DFT results

When Sr2FeO2F2 (I4/mmm) (-3.6% uniaxial strain along [110]) is calculated with HSE06, the net moment is 0.57 μB per atom.

We ran PBEsol on Gd3Te2Se (P-3m1) (remark: not the ground state) and found that its net moment is 3.40 μB per atom.

When Ta2IrCo3 (R-3m) is calculated with WC, the net moment is 0.34 μB per atom.

We ran HSE06 on Rb2VCl3F (Immm) (remark: not the ground state) and found that its net moment is 0.43 μB per atom.

We ran r2SCAN on Ti2MoNi (Fm-3m) (on the lattice of Ti2MoAl) and found that its net moment is 0.06 μB per atom.

We ran PBEsol on Pd2NiGa (P4/mmm) and found that its net moment is 0.14 μB per atom.

When Ti2Ge2O7 (C2/m) (on the lattice of Ti2Si2O7) is calculated with r2SCAN (remark: doubtful: it relaxed to a cell whose proportions differ from the given one's by over 8%), the net moment is 0.18 μB per atom.

When EuOH (R-3m) is calculated with r2SCAN, the net moment is 2.00 μB per atom.